Computed values

1. FeCrO3 (space group R3c): DFT-r2SCAN ΔH_f -2.0 eV per atom
2. Y4Rh7As6 (space group Im-3m): DFT-r2SCAN ΔH_f -1.1 eV per atom
3. rock-salt HfC: DFT-r2SCAN ΔH_f -1.1 eV per atom [experimental value: formation enthalpy = -219 kJ/mol (NaCl type)]
4. K2MgH4 (space group I4/mmm): DFT-r2SCAN ΔH_f -0.4 eV per atom
5. Ti4C2O (space group C2/m): DFT-r2SCAN ΔH_f -1.4 eV per atom
6. GdCd3 (space group P63/mmc): DFT-r2SCAN ΔH_f -0.3 eV per atom
7. wurtzite LiCl: DFT-r2SCAN ΔH_f -2.1 eV per atom [experimental value: LiCl (Fm-3m): formation enthalpy = -97.7 kcal/mol (single crystal, 298 K)]
8. antifluorite Rb2Te (space group Fm-3m): r2SCAN+rVV10 ΔH_f -1.2 eV per atom
9. K2S2O7 (space group C2/c): DFT-r2SCAN ΔH_f -1.8 eV per atom [experimental value: formation enthalpy = -475.4 kcal/mol]
10. MnPt4 (space group Cmmm): DFT-r2SCAN ΔH_f -0.4 eV per atom
11. Al2CS (space group P-3m1): DFT-r2SCAN ΔH_f -0.7 eV per atom
12. MgAl2GeN4 (space group I-4): DFT-r2SCAN ΔH_f -1.1 eV per atom
13. InAl2P3 (space group Cc): DFT-r2SCAN ΔH_f -0.6 eV per atom
14. CoIn2 (space group Fddd): DFT-PBEsol ΔH_f 0.0 eV per atom
15. Nb2Mn (space group I4/mmm): DFT-r2SCAN ΔH_f 0.1 eV per atom
16. Ca2GeSiN4 (space group I-42m): DFT-r2SCAN ΔH_f -0.8 eV per atom